| Compound | Space group | Method | Volume per atom [Å3/atom] |
|---|---|---|---|
| CuCoS₂ | P2₁/m | LDA | 15 |
| FePd₂Ni₆ | C2/m | EAM (force field) | 12 |